Formula; System; Method; Remark; O 1s binding energy shift in the initial-state approximation, relative to the O mean in the pristine film [eV]; Change in the atom's initial-state O 1s binding energy on introducing the defect [eV]
amorphous In-Ga-Zn oxide (In:Ga:Zn = 3:1:2); "O atom (bonded to 4 In; 3.11 Å from the defect) at an O vacancy holding one H (charge +1; as H on metal; the missing O was bonded to 3 In and 1 Zn; nearest metals Zn at 2.0 Å, In at 2.2 Å, In at 2.5 Å, In at 2.5 Å and In at 3.6 Å)"; r2SCAN; "not checked against measurements; a learned potential made the glass; without the cell's charged background, about 0.2 eV higher per unit of positive charge; with the core hole its sign may differ"; 0.08; 0.06
Ga2O3 (amorphous); "O atom (bonded to 3 Ga; 3.35 Å from the defect) at an O vacancy (charge 0; the missing O was bonded to 3 Ga; nearest metals Ga at 1.5 Å, Ga at 1.6 Å, Ga at 2.5 Å, Ga at 3.3 Å and Ga at 3.3 Å)"; r2SCAN; "not checked against measurements; a learned potential made the glass; with the core hole its sign may differ"; -0.26; -0.23